Calculated properties

According to harmonic transition-state theory on RPBE//rev-vdW-DF2, SiH3CH3(ads) → SiH2CH3(ads) + H(ads) on acac-precovered (2.6 nm⁻²) Co/Si-terminated CoSi(100) (1.56 nm² cell, acac: acetylacetonate) (remark: the reactant is unbound in this method, so this means little) has a log10 of the rate constant of the forward reaction in s⁻¹ at 200 °C of 3.4, a log10 of the rate constant of the forward reaction in s⁻¹ at 300 °C of 4.7 and a log10 of the rate constant of the forward reaction in s⁻¹ at 400 °C of 5.6.

At the harmonic transition-state theory on optB88-vdW//rev-vdW-DF2 level, the reaction H2O* → OH* + H* on Mo(110) precovered with 2.9 (CH3)3CN per nm² (1.75 nm² cell) (remark: the same calculation in rev-vdW-DF2 missed its lab check on clean surfaces' barriers) shows a log10 of the rate constant of the forward reaction in s⁻¹ at 200 °C of 10.5, a log10 of the rate constant of the forward reaction in s⁻¹ at 300 °C of 10.8, a log10 of the rate constant of the forward reaction in s⁻¹ at 400 °C of 11.0 and a 300 °C reverse rate constant per site at unit coverages, log10(k/s⁻¹) of -3.1.